| crystal | space group | system | functional | result |
|---|---|---|---|---|
| PdCu₄AgAu₆ | Pmmm, no. 47 | - | r2SCAN | enthalpy of formation -0.1 eV/atom |
| Zn23GaCr7TaN32 | Cm | (011) surface, no spin | r2SCAN | γ_surf 1.1 J/m² |